| formula | case | method | remark | core-level Si 2p3/2 binding-energy shift (relative to Si bonded to N and 3 C in gaseous SiMe3(NEt2)) [eV] | initial-state part of the Si 2p3/2 shift (relative to Si bonded to N and 3 C in gaseous SiMe3(NEt2)) [eV] | final-state (screening) part of the Si 2p3/2 shift (relative to Si bonded to N and 3 C in gaseous SiMe3(NEt2)) [eV] |
|---|---|---|---|---|---|---|
| a-SiO₂ functionalized with OH at 4.1 groups/nm² | Si atom (in C6H16NSi; bonded to N and 2 C, and to O of the surface) of the adsorbed product of the step O-H* + SiMe3(NEt2) → O-SiMe2(NEt2)* + CH4, adsorbed at an areal density of 0.69/nm² | r²SCAN ΔSCF on r²SCAN+rVV10 geometries | not checked against measurements; one small patch, and a learned potential made the glass; the surface is metastable, as it has a lower form; the product may have lower forms | 1.20 | 1.64 | -0.44 |